Calculated properties

formula	symmetry	functional	calculated band gap by G0W0 [eV]
SrMg2N2	P-3m1	G0W0@r2SCAN	3.41
lead titanium oxide (PbTiO₄)	P2₁/c, No. 14	G0W0@r2SCAN	2.23
LaO₆Ra₂Sb	Fm3̄m, No. 225	G0W0@r2SCAN	5.99
Ba2PCl	R-3m	G0W0@r2SCAN	2.28
Cs3AuI2	P4/mmm	G0W0@r2SCAN	4.40
Al₂C₁₁O₆Sc₂Si₁₁	P3m1, No. 156	G0W0@r2SCAN	2.94
PtBr2F2	P21/c	G0W0@r2SCAN	2.87
lithium cadmium chloride (Li₂CdCl₄)	Fd3̄m, No. 227	G0W0@r2SCAN	6.63